Rb2KAu3As2 [R-3m] | r²SCAN+rVV10 | main component V_zz of the EFG tensor at Rb 2.07 ×10²¹ V/m² | asymmetry parameter η of the Rb EFG tensor 0.00 | magnitude of the Rb quadrupole coupling constant 6.69 MHz | position of the highest-frequency peak in the rubidium NQR spectrum 3.34 MHz | main component V_zz of the EFG tensor at K -1.22 ×10²¹ V/m² | asymmetry parameter η of the K EFG tensor 0.00